[HISS] chalcopyrite lithium aluminum telluride (110) surface, 20.2 Å thick layer: electron affinity χ = 3.32 eV
[PBEsol] NaPSe₃ (110) surface (C2/m), 12.0 Å thick layer: electron affinity χ = 4.02 eV
[r²SCAN+D3(BJ)-ATM] ordered Cd₀.₆Hg₀.₄Se₀.₂Te₀.₈ (11-20) surface (R3m), 4.5 Å thick layer: electron affinity χ = 3.49 eV
[BLYP+D3] RbTlS (11-20) surface (P3m1), 8.6 Å thick layer: electron affinity χ = 1.20 eV
[r²SCAN+D3(BJ)] ordered In₀.₅Ga₀.₅Se (Imm2), free-standing 2D crystal, number of layers: 2: electron affinity χ = 4.18 eV
[r²SCAN+D3(BJ)] CuC₄N₂H₄Cl₂ (C2/m), free-standing 2D crystal, thickness 1 layer: electron affinity χ = 4.62 eV
[LDA] AgInP2Se6 (P-31c), sheet, 1 layer: electron affinity χ = 4.75 eV
[mBEEF] ordered Hf₀.₇₅Ti₀.₂₅S₁.₂₅Se₀.₇₅ (Cm), free-standing 2D crystal, thickness 1 layer: electron affinity χ = 5.58 eV
[r²SCAN+rVV10] ordered WSe₀.₅Te₁.₅ (P2₁/m), free-standing 2D crystal, number of layers: 2: electron affinity χ = 3.61 eV
[BEEF-vdW] Ca₂Ni₃O₈ (110) surface (C2/m), 10.0 Å thick layer: electron affinity χ = 5.20 eV
[PBEsol] m-hafnium oxide (110) surface, 3.6 Å thick layer: electron affinity χ = 2.59 eV [experiment: HfO2 (phase not stated): electron affinity = 2.5 eV]
[PBEsol] KZrF₅ (001) surface (Immm), 4.6 Å thick layer: electron affinity χ = 3.25 eV
[PBEsol+D3] Cd₂HgS₃ (100) surface (Cmc2₁), 18.6 Å thick layer: electron affinity χ = 4.68 eV
[TASK] SiN₂ (001) surface (Pa-3), 8.9 Å thick layer: electron affinity χ = 1.04 eV
[HSE06] ZrMo₂SiC₄ (11-20) surface (P3m1), 6.8 Å thick layer (remark: doubtful): electron affinity χ = 3.89 eV
[optPBE-vdW] Ca₂LuSbO₆ (11-20) surface (R-3), 5.7 Å thick layer: electron affinity χ = 3.40 eV
[MS0] Cs2SeCl6 (Fm-3m), (110) surface, 14.5 Å film: electron affinity χ = 3.76 eV
[HSE06] ordered Si₀.₅Sn₀.₅ (110) surface (I2₁3), H-terminated 10.1 Å slab: electron affinity χ = 4.17 eV
[r²SCAN+D3(BJ)] HfPtS3Se (Pm), sheet, 1 layer (remark: doubtful): electron affinity χ = 5.27 eV
[HISS] Sr₂Sc₂O₅ (001) surface (C2/m), 11.1 Å thick layer: electron affinity χ = 1.54 eV
[HSE06] Ca₂CdSbBi (100) surface (Cmc2₁), 4.7 Å thick layer: electron affinity χ = 3.51 eV
[rVV10] ordered Sn₀.₆Ge₀.₄Se₂ (C2/m), free-standing 2D crystal, thickness 1 layer: electron affinity χ = 5.79 eV
[BEEF-vdW] orthorhombic BeSiN2 (Pna21), (100) surface, 12.4 Å film: electron affinity χ = 3.51 eV
[r²SCAN+D4] GaAlSe₃ (C2/m), free-standing 2D crystal, thickness 1 layer: electron affinity χ = 4.32 eV
[PBEsol] BiInS₃ (001) surface (Pnma), 6.5 Å thick layer: electron affinity χ = 4.19 eV
[PBEsol] ordered In₀.₂₅Ga₀.₇₅Se, free-standing 2D crystal (remark: doubtful): electron affinity χ = 4.08 eV
[PBEsol] HfS2, Zr substituting for Hf in a sheet, 1 in 16: electron affinity χ = 5.21 eV
[SG4] BiSbSe3 (Pmn21), sheet, 1 layer (remark: doubtful): electron affinity χ = 4.32 eV
[LAK] ordered PbS₀.₅Se₀.₅ (110) surface (I4₁/amd), 8.5 Å thick layer: electron affinity χ = 3.15 eV
[r²SCAN] HgZn₂S₃ (100) surface (Imm2), 3.9 Å thick layer: electron affinity χ = 3.68 eV
[r²SCAN] SrSiV₂O₈ (10-10) surface (P-3), 4.6 Å thick layer: electron affinity χ = 5.23 eV
[r²SCAN+D3(BJ)] kermesite (Sb2OS2) (P-1), sheet, 2 layers: electron affinity χ = 3.59 eV